HSE03 gives CrRh2Sn in I4/mmm (+2% [110] uniaxial strain) a V/N of 15.3 Å3/atom. MACE-MPA-0 (machine-learned potential) gives PbB2ZrS3O3 in P1 a V/N of 17.1 Å3/atom.